Task: estimate the ωB97X-D3(BJ) result for the transition state of the gas-phase oxygen transfer OsO4 + CO → OsO3 + CO2 (on the singlet potential energy surface) (remark: spin-contaminated).
Answer: breaking Os–O bond length 1.83 angstrom, breaking-bond Os-O MBO 1.11, length of the forming C–O bond 1.63 angstrom and Mayer bond order of the forming C-O bond 0.54

Q: What does ωB97X-D3(BJ) give for gaseous OsOF (name: fluorooxoosmium)?
A: The Os–O distance is 1.640 angstrom, the Os–F distance is 1.847 angstrom and the ∠F–Os–O is 180 deg.

Task: estimate the ωB97X-D3(BJ) result for gaseous Os(OH)⁻ (quintet, anion of: hydroxoosmium).
Answer: Os–O distance 2.016 angstrom